Simulation summary

AgIrTe<sub>4</sub> (P2/m) by r2SCAN+rVV10 => volume-specific absorption cross-section σ<sub>abs</sub>/V of a small sphere in H₂O (400–700 nm) 16 μm²/μm³, volume-specific absorption cross-section σ<sub>abs</sub>/V of a small sphere in H₂O (700–1350 nm) 4.1 μm²/μm³